Simulation summary

- amorphous SiO2 with 4.1 OH per nm², reaction O-H* + Ru(acac)3 → O-Ru(acac)2* + Hacac (Ru(acac)3 = tris(acetylacetonato)ruthenium) at a full inhibitor layer of bis(dimethylamino)dimethylsilane (bound by SiMe2(NMe2)2 + H* → SiC4H12N* + C2H7N; 2.1 per nm²), 1.45 nm² cell: r2SCAN+rVV10 (remark: not checked against measurements; one patch of a glass that a learned potential made; the slab has a lower form) ΔETS (vs. separated reactants) 2.24 eV, reaction energy from the separated reactants to the adsorbed products 1.62 eV, ΔE, separated reactants → separated products 1.59 eV